When the reaction HfCp2Me2 → Hf(C5H5)Me2* + C5H5* (HfCp2Me2 = bis(cyclopentadienyl)dimethylhafnium) on bare Pt(111) (1.07 nm² cell) is calculated with optB88-vdW//r2SCAN+rVV10 (remark: r2SCAN+rVV10 missed its lab check on barriers; a higher saddle may lie on the way; a lower, reacted state exists; its electronic state is in doubt), the transition-state energy relative to the adsorbed state is 0.13 eV.
When the etch step (*Si)2SiF2 + HF(g) + HF(g) → (*Si)SiF3 + *SiH + HF(g) (HF breaking the Si-Si back bond, with a second HF as the proton's relay; once the site has reacted with 1 HF) on Si(111), with one H on each top Si atom (1.15 nm² cell) is calculated with r2SCAN+rVV10 (remark: this method missed its lab check on barriers), the intrinsic barrier from the adsorbed state is 1.37 eV, the transition-state energy relative to the separated reactants is 0.62 eV and the barrier for the reverse step, starting from the adsorbed products is 2.11 eV.